Computed values

Crystal	Space group	Case	Theory	Electron affinity χ [eV]
CuGe2P3	Imm2	(100) surface, 7.6 Å film	MS1	5.02
monoclinic CdSnO<sub>2</sub>(0 0 1) slab	P2<sub>1</sub>/m, No. 11	15.3 Å film	GGA-PBEsol	4.30
MgBe2Te3	Cc	(010) surface, 12.6 Å film	r²SCAN	3.02
BeCd2SeTe2	I-4m2	(100) surface, 8.5 Å film	HSE06	3.46